DFT results

Calculations on Zr15WN16 (P-6m2) with r²SCAN yield a D_calc of 7.73 g/cc, a cohesion energy of 7.13 eV/atom and a DOS(EF) of 0.31 per eV per atom.
Calculations on TcC in the tungsten carbide structure with r²SCAN yield a D_calc of 9.34 g/cc, a cohesion energy of 6.88 eV/atom and a DOS(EF) of 0.349 per eV per atom.
Calculations on AgHF2 (Amm2, no. 38) with r²SCAN yield a D_calc of 4.71 g/cc and a cohesion energy of 3.13 eV/atom.
With PBE0, we obtain for Ca16HfSi7O32 (Pm, no. 6) a D_calc of 3.23 g/cc and an E_compound − E_competing phases of 24 meV per atom.
Calculations on Tl3VO4 (Imm2, no. 44) with r²SCAN yield a D_calc of 7.68 g/cc, an E_compound − E_competing phases of 7 meV per atom and a cohesion energy of 4.46 eV/atom.
Calculations on MgHg2Cd8RuS12 (P1, no. 1) with r2SCAN+rVV10 yield a D_calc of 5.09 g/cc, an E_compound − E_competing phases of 149 meV per atom and a cohesion energy of 3.03 eV/atom.
Calculations on Hf(CN2)2 (C2/c, no. 15) with r²SCAN yield a D_calc of 3.76 g/cc, an E_compound − E_competing phases of 44 meV per atom and a cohesion energy of 6.44 eV/atom.
With r2SCAN+rVV10, we obtain for D022 Pd3In a D_calc of 11.43 g/cc, a cohesion energy of 4.50 eV/atom and a DOS(EF) of 0.336 per eV per atom.
Calculations on Sr6Ti4IrNbV12O48 (P-1, no. 2) with r²SCAN yield a D_calc of 3.83 g/cc, an E_compound − E_competing phases of 3 meV per atom and a cohesion energy of 6.11 eV/atom.
Experiment gives GaSbO4 (tetragonal, P42/mnm) a density of 6.57 g/cm³ (powder, from lattice parameters, X-ray density). Calculations on GaSbO4 (I4_1md, no. 109) with r2SCAN+rVV10 yield a D_calc of 6.59 g/cc, an E_compound − E_competing phases of -106 meV per atom and a cohesion energy of 4.70 eV/atom.
Calculations on Mg9ScZr8N18 (C2/m, no. 12) with r²SCAN yield a D_calc of 5.03 g/cc, an E_compound − E_competing phases of 34 meV per atom, a cohesion energy of 5.76 eV/atom and a DOS(EF) of 0.17 per eV per atom.
Calculations on Sc6Pd16Al7 (Fm-3m, no. 225) with r²SCAN yield a D_calc of 7.64 g/cc, an E_compound − E_competing phases of 21 meV per atom, a cohesion energy of 4.90 eV/atom and a DOS(EF) of 0.56 per eV per atom.
With r²SCAN, we obtain for CaHg2O2 (R-3m, no. 166) a D_calc of 8.02 g/cc, an E_compound − E_competing phases of 32 meV per atom and a cohesion energy of 3.24 eV/atom.
With optB86b-vdW, we obtain for Ga2SeS (P321, no. 150) a D_calc of 4.31 g/cc and an E_compound − E_competing phases of 20 meV per atom.
With r²SCAN, we obtain for Re2N (P6_3/mmc, no. 194) (spin-restricted) a D_calc of 18.74 g/cc, a cohesion energy of 6.68 eV/atom and a DOS(EF) of 0.333 per eV per atom.
Calculations on NaLiLa7Co4Zn4B4 (I4mm) with r2SCAN+rVV10 yield a D_calc of 5.88 g/cc, an E_compound − E_competing phases of 32 meV per atom, a cohesion energy of 4.32 eV/atom and a DOS(EF) of 0.78 per eV per atom.
Calculations on PtIrSe2IF (P-1) with rev-vdW-DF2 yield a D_calc of 7.79 g/cc and a DOS(EF) of 0.199 per eV per atom.
Calculations on Zn7GeRuMo15O56 (P1, no. 1) with r²SCAN yield a D_calc of 3.47 g/cc and a cohesion energy of 5.20 eV/atom.
Calculations on Be4ThN4 (P4/nbm) with r²SCAN yield a D_calc of 6.42 g/cc, an E_compound − E_competing phases of 24 meV per atom and a cohesion energy of 5.83 eV/atom.
Calculations on TaNi2Ir (I4/mmm, no. 139) with r²SCAN yield a D_calc of 15.60 g/cc, an E_compound − E_competing phases of 80 meV per atom, a cohesion energy of 6.48 eV/atom and a DOS(EF) of 0.58 per eV per atom.
Calculations on ScTaC2 (Fd-3m, no. 227) with r²SCAN yield a D_calc of 8.88 g/cc, an E_compound − E_competing phases of -37 meV per atom, a cohesion energy of 7.61 eV/atom and a DOS(EF) of 0.13 per eV per atom.
With r²SCAN, we obtain for KCuSnTe2 (Pnma) a D_calc of 5.06 g/cc, an E_compound − E_competing phases of 49 meV per atom and a cohesion energy of 3.01 eV/atom.
With r²SCAN, we obtain for Y7H2O7F5 (R3) a D_calc of 5.05 g/cc, an E_compound − E_competing phases of 8 meV per atom and a cohesion energy of 6.45 eV/atom.
With r²SCAN, we obtain for CuZnSiP5 (I-4) a D_calc of 3.61 g/cc, an E_compound − E_competing phases of 46 meV per atom and a cohesion energy of 3.61 eV/atom.